According to HISS, the (001) surface of Sn₃Se₄ [C2/m] (18.6 Å film) has a density of states within about 0.2 eV of the Fermi energy of 0.286 states/eV per atom.
According to HSE12, the (110) surface of MoNiAu2 [P4mm] (3.9 Å film) has a density of states within about 0.2 eV of the Fermi energy of 0.171 states/eV per atom.
At the vdW-DF-C09 level, η-AuSn4 [Ccce] shows a density of states within about 0.2 eV of the Fermi energy of 0.443 states/eV per atom.
At the r²SCAN level, the (010) surface of Ta₃Al [Cmcm] (4.7 Å film) shows a density of states within about 0.2 eV of the Fermi energy of 0.940 states/eV per atom.